Simulation summary

tetragonal CaCu2GeSe4 in I-42m, No. 121 | HSE06 | calculated band gap 1.78 eV
tetragonal Ag6TaMg in P4/mmm, No. 123, constrained to the MgTaPd6 lattice | EAM (force field) | incompressibility 165 GPa